DFT results

ZnCoSc<sub>2</sub>C (P4/mmm); r2SCAN; incompressibility 120 GPa
TiScGe (P4/nmm); r2SCAN; incompressibility 104 GPa
MoNbCa<sub>2</sub>O<sub>6</sub> (P2<sub>1</sub>/c); r2SCAN+U; incompressibility 173 GPa
C<sub>18</sub>H<sub>12</sub>N<sub>2</sub>O<sub>4</sub> (P-1); r2SCAN+rVV10; incompressibility 12 GPa
NaGe<sub>3</sub>P<sub>3</sub> (Pmc2<sub>1</sub>); r2SCAN; incompressibility 33 GPa
C<sub>12</sub>H<sub>12</sub>N<sub>10</sub>NiO<sub>4</sub>S<sub>2</sub> (P-1); r2SCAN+rVV10; incompressibility 17 GPa
BaIr2GeB (I4mm); r2SCAN; incompressibility 93 GPa
Ga<sub>3</sub>Y<sub>3</sub>Si<sub>2</sub> (Cmcm); r2SCAN; incompressibility 82 GPa
vacancy-ordered double perovskite caesium zirconium chloride; r2SCAN+rVV10; incompressibility 16 GPa
MoNbB<sub>2</sub> (Pmc2<sub>1</sub>); r2SCAN; incompressibility 297 GPa
Ga<sub>6</sub>PdRuBa<sub>2</sub> (R-3m); r2SCAN; incompressibility 75 GPa
C<sub>6</sub>H<sub>20</sub>Br<sub>2</sub>N<sub>2</sub>O<sub>2</sub> (P-1); r2SCAN+rVV10; incompressibility 17 GPa
ZnPrCsTe<sub>3</sub> (Cmcm); r2SCAN+rVV10; incompressibility 21 GPa
Zn<sub>4</sub>Ca<sub>3</sub>Si<sub>2</sub> (C2/m); r2SCAN; incompressibility 54 GPa
TlZnInCl4 (P21/m); r2SCAN+rVV10; incompressibility 18 GPa
Y<sub>2</sub>SrS<sub>4</sub> (Cmcm); r2SCAN+rVV10; incompressibility 69 GPa